α-quartz silicon dioxide, Pt_Si center, charge +1, spin 1/2, about C2 symmetry, nucleus: O with 2 Si at 1.60 to 1.61 Å, 4.27 Å from the atom with the most spin, mean of 2 alike; HSE06 (remark: the ground state is unsure); principal ¹⁷O hyperfine value (smallest in size) -1.25 MHz; principal ¹⁷O hyperfine value (middle in size) -1.43 MHz; principal ¹⁷O hyperfine value (largest in size) -10.2 MHz; core-polarization part of the isotropic ¹⁷O hyperfine coupling 2.27 MHz
baddeleyite-type hafnia, Co_Hf center, charge +1, spin 1, about C1 symmetry, nucleus: O with 1 Co at 1.86 Å and 2 Hf at 2.08 to 2.09 Å, 1.86 Å from the atom with the most spin; HSE06 (remark: a lower, rearranged state exists; the ground state is unsure); principal ¹⁷O hyperfine value (smallest in size) -6.04 MHz; principal ¹⁷O hyperfine value (middle in size) -12.4 MHz; principal ¹⁷O hyperfine value (largest in size) 14.9 MHz; core-polarization part of the isotropic ¹⁷O hyperfine coupling -4.64 MHz